compound & space group & case & method & remark & electron affinity [eV] \\
\hline
Rb2SbF5 & Cmcm & (001) surface, 6.8 Å film & r2SCAN meta-GGA & - & 1.33 \\
MoS6W2 & No. 8 & atomically thin sheet, 1L & HSE06@PBE & - & 3.75 \\
ordered In0.4Al0.6Sb (010) surface & No. 44 & t_film = 11.1 Å & r2SCAN meta-GGA & - & 4.02 \\
PtS2 & No. 166 & atomically thin sheet, 1L & DFT-LDA & - & 4.78 \\
GaGeSbSe & No. 156 & atomically thin sheet, 1L & r2SCAN+D3(BJ) & doubtful & 4.02 \\
Hf2PtNiSi2 & R3m & (11-20) surface, 10.4 Å film & DFT-LDA & - & 4.29 \\
K2Li3Br5 & C2/m & (010) surface, 6.3 Å film & DFT (PBEsol) & - & 1.90 \\
ordered Cd0.25Zn0.75O (100) surface & No. 121 & t_film = 4.7 Å & r2SCAN meta-GGA & - & 5.82 \\
InGaS2 & Cm & sheet, 1 layer & mBEEF & doubtful & 3.60 \\
Br6CoMg2 & No. 162 & atomically thin sheet, 1L & r2SCAN+rVV10 & - & 5.28 \\
LaO4V (001) surface & No. 88 & t_film = 14.8 Å & WC & - & 3.59 \\
MgS2 (001) surface & No. 205 & t_film = 12.1 Å & r2SCAN meta-GGA & - & 3.01 \\
KLi2AsBr6 & R-3 & (11-20) surface, 13.4 Å film & HSE06 hybrid DFT & - & 3.69 \\
AsIrTe (001) surface & No. 198 & t_film = 9.2 Å & DFT (PBEsol) & - & 4.73 \\
Cs5CuSb2 (11-20) surface & No. 166 & t_film = 6.3 Å & r2SCAN meta-GGA & - & 1.08 \\
AlBCu2S4 (100) surface & No. 82 & t_film = 10.1 Å & r2SCAN meta-GGA & - & 4.72 \\
Cd3HgSe4 & Pmn21 & (110) surface, 11.3 Å film & HSE06 hybrid DFT & - & 4.30 \\
Ca2O4Zr (010) surface & No. 55 & t_film = 14.7 Å & HSEsol & - & 1.11 \\
ordered GaAs0.5Sb0.5 (110) surface & No. 122 & t_film = 8.4 Å & r2SCAN meta-GGA & - & 3.90 \\
KTl2Br3 & Immm & (010) surface, 16.4 Å film & DFT-LDA & - & 2.88 \\
InTe & R-3m & sheet, 3 layers & r2SCAN+D3(BJ) & - & 4.05 \\
AlCuSeTe (010) surface & No. 9 & t_film = 16.3 Å & DFT (PBEsol) & - & 4.40 \\
FeGe2NaO6 pyroxene (110) surface & - & t_film = 13.1 Å & DFT-LDA & not the ground state & 5.88 \\
SrO2 & Immm & (001) surface, 9.7 Å film & HSE06 hybrid DFT & - & 0.72 \\